First-principles data

[r2SCAN+rVV10] Cu3SbTe4 [I-42m]: enthalpy of formation = -0.06 eV per atom